Within LAK on r²SCAN geometries, an O atom (bonded to 1 In and 2 Ga; 3.86 Å from the defect) at interstitial H (charge -1; as H on metal; nearest metals Ga at 1.5 Å, Ga at 2.7 Å, Ga at 2.9 Å, In at 3.2 Å and Ga at 3.3 Å) in amorphous oxide of In and Ga in the atomic ratio 1:5 (remark: such values missed their lab check; a learned potential made the glass; usually not the lowest form at this charge; includes a lasting rearrangement of the glass) is found to have a ¹⁷O quadrupole coupling C_Q (eQV_zz/h) of 3.70 MHz.

A defect pair of F substituting for O and an interstitial H atom in zircon-type ZrSiO4 (charge 0) was studied in r2SCAN meta-GGA (remark: such values missed their lab check), where its initial-state shift in O 1s core-electron binding energy (ΔCEBE) from its perfect-crystal value, for a single atom 2.3 Å from the defect center equals 0.02 eV, its initial-state shift in O 1s core-electron binding energy (ΔCEBE) from its perfect-crystal value, for a single atom 2.6 Å from the defect center equals -0.14 eV, its initial-state shift in O 1s core-electron binding energy (ΔCEBE) from its perfect-crystal value, for a single atom 2.7 Å from the defect center equals 0.05 eV, its O 1s ΔBE (initial state, defective minus perfect crystal, 3-atom average at 2.8 Å from the defect center) equals 0.02 eV, its initial-state shift in O 1s core-electron binding energy (ΔCEBE) from its perfect-crystal value, for a single atom 2.9 Å from the defect center equals -0.38 eV and its O 1s ΔBE (initial state, defective minus perfect crystal, 2-atom average at 3.2 Å from the defect center) equals -0.04 eV.